{"compound": "Ba2Cu6P3(10-10) slab", "space_group": "P-62m, hexagonal", "system": "slab thickness = 6.7 Å", "method": "HSE06", "work function φ [eV]": 2.31}
{"compound": "RhCo4(10-11) slab", "space_group": "R-3m, rhombohedral", "system": "slab thickness = 8.8 Å", "method": "r²SCAN", "work function φ [eV]": 4.59}
{"compound": "ZrIrAs(100) slab", "space_group": "Imm2, orthorhombic", "system": "slab thickness = 6.2 Å", "method": "vdW-DF-cx", "work function φ [eV]": 4.11}
{"compound": "Pd8Te", "system": "(110)-oriented slab, approx. thickness 12 Å, Pt instead of the outermost Pd", "method": "HSE06", "work function φ [eV]": 5.66}